Computed values

In(101)/TeO₂(100) stack by r2SCAN+rVV10 with HSE06 band edges → electron barrier 1.63 eV
orthorhombic Si₂N₂O(110) deposited on trigonal BaSb₂O₆(10-11) by r2SCAN+rVV10 with HSE06 band edges → valence offset (film less substrate) 2.00 eV, conduction offset (film less substrate) 3.79 eV
cubic ScPd₃(110)/hexagonal Si₃N₄(10-10) interface by r2SCAN+rVV10 with HSE06 band edges (remark: this method failed a lab check: a barrier's change between two metals on one substrate) → electron barrier 3.55 eV, hole barrier 2.24 eV
hexagonal GaN(10-10)/trigonal SiO₂(10-10) by r2SCAN+rVV10 → shortest distance across 1.79 Å
Fm-3m CeO2(110) on C2/m Zn2V2O7(021) by r2SCAN+rVV10 with HSE06 band edges → valence offset (film less substrate) -0.08 eV, conduction offset (film less substrate) -0.06 eV
cubic MgPd(100)/orthorhombic Si₂CN₄(100) by r2SCAN+rVV10 → shortest distance across 2.12 Å, interface dipole -0.74 eV
t-ZrO₂(101) deposited on rhombohedral Bi₂GeTe₄(0001) by r2SCAN+rVV10 with HSE06 band edges → valence offset (film less substrate) -2.79 eV
InAlAs (In fraction 0.0625)/In₀.₁₈₇₅Al₀.₄₃₇₅Ga₀.₃₇₅As heterojunction, coherently strained to (001)-oriented GaAs by HSE06 + SOC → electron barrier from the first layer into the second 0.082 eV, hole barrier from the first layer into the second -0.315 eV, calculated first layer's gap 1.923 eV, calculated second layer's gap 1.690 eV
Si0.625Ge0.375/Ge on Si(001) by HSE06 + SOC → electron barrier from the first layer into the second 0.269 eV, hole barrier from the first layer into the second -0.670 eV, calculated first layer's gap 0.856 eV, calculated second layer's gap 0.455 eV
Sb in place of Si at the interface of NiSi(212) on Si(001), 0.56×10¹⁴ per cm² by DFT (r2SCAN) (remark: the contact is strongly strained; the reference site may not be converged; an idealized interface; this method failed its lab check) → segregation energy (from the interior of Si) -0.75 eV, segregation energy (from the interior of NiSi) -1.23 eV
cubic MgS(100) deposited on cubic GeTe(100) by r2SCAN+rVV10 with HSE06 band edges → valence offset (film less substrate) -1.90 eV, conduction offset (film less substrate) 1.65 eV
P substituting for Si at the C49-TiSi₂(010)/Si(001) interface, 2D concentration of 1.69×10¹⁴ atoms per cm² by hybrid DFT (HSE06) (remark: an idealized interface; the same calculation in r2SCAN failed its lab check) → electron barrier 0.62 eV, hole barrier 0.53 eV
film of a-CaO on Si₃Ge by dielectric-dependent PBE0 (remark: a learned potential made the glass; this method failed its lab check) → calculated insulator gap 4.768 eV
Pt/Ga₂AsP(110) interface by DFT (r2SCAN) → interface energy -0.90 J/m²
cubic ZnFe₂O₄(100) deposited on tetragonal SnF₄(001) by r2SCAN+rVV10 with HSE06 band edges → valence offset (film less substrate) 2.79 eV, conduction offset (film less substrate) 0.13 eV
Pnma PtSi(101) on P-3m1 Ge2As2Te5(0001) by r2SCAN+rVV10 with HSE06 band edges (remark: this method failed a lab check: a barrier's change between two metals on one substrate) → electron barrier 0.06 eV, hole barrier 0.40 eV